DFT results

formula; space group; case; functional; remark; result
TiVO4; #51; (100) surface, 7.6 Å thick film; LDA; doubtful: it includes the strain energy of another functional's geometry; surface energy γ 0.9 J m-2
Y3Ni; #62; (110) surface, 8.3 Å thick film; r2SCAN; doubtful: it includes the strain energy of another functional's geometry; surface energy γ 1.2 J m-2
YAgSnTe3; #11; (110) surface, 7.6 Å thick film; PET-OMAD-S (machine-learned potential); -; surface energy γ 0.4 J m-2
Pt4Cu5Al; #2; -; r2SCAN+SOC; -; D(E) averaged from about 0.2 eV below to about 0.2 eV above EF 0.335 states/eV per atom